Calculations on the band of the Hf-O stretch of OH bonded to Hf (one mode per cell) at the reacting site after the step (O)2HfCl2* + H2O → (O)2HfCl(OH)* + HCl (earlier: HfCl4 binds at O-H and loses Cl as HCl, then the grafted group loses Cl as HCl to another O-H) on amorphous SiO2 with a surface OH density of 4.1 nm⁻² (1.5 nm² per periodic cell) with rev-vdW-DF2 (remark: such values missed their lab check in r2SCAN+rVV10; one small patch, and a learned potential made the glass; the product may have lower forms; less sure, as it couples to atoms that were held) yield a vibrational frequency in the harmonic approximation of 704 cm-1.
With DFT (PBEsol), we obtain for the band of the Si-N stretch of NH2 bonded to Si (mixed with the motion of the slab's own bonds; the higher in wavenumber of 2 such; 2 modes per cell) at the reacting site after the step N-HfCl(NH2)2* + NH3 → N-Hf(NH2)3* + HCl (earlier: HfCl4 binds at N-H and loses Cl as HCl, then NH3 replaces the grafted group's Cl with NH2, releasing HCl (twice)) on β-Si3N4(0001) covered with NH2 (6.0 nm⁻²) and NH (6.0 nm⁻²) (1.5 nm² per periodic cell) (remark: such values missed their lab check in r2SCAN+rVV10; the product may have lower forms; less sure, as it couples to atoms that were held) an ω_harm (intensity-weighted mean) of 835 cm-1.